Calculated properties

perturbation theory (r2SCAN) predicts that AcP (Fm-3m) (temperature: 600, bands: hse06, carriers: electrons, doping: 19) has an electronic permittivity, as AMSET was given it of 13.1.
perturbation theory (r2SCAN) gives AgAs2 (P21/c) (temperature: 600, bands: hse06, carriers: electrons, doping: 19) an electronic permittivity, as AMSET was given it of 16.2.